Calculated properties

Compound, Space group, System, Functional, Remark, Isotropic ¹⁷⁷Hf hyperfine coupling a [MHz], Axial ¹⁷⁷Hf hyperfine coupling b (A∥ = a + 2b) [MHz]
monoclinic HfO2, P21/c, "interstitial Fe, charge +3, spin 3/2, about Ci symmetry, nucleus: Hf with 7 O at 2.04 to 2.29 Å, 3.8 Å from the atom with the most spin, mean of 2 alike", PBEsol on HSE06 geometries, hardly checked against measurements for such a metal; the isotropic part lacks core polarization, 1.45, 0.24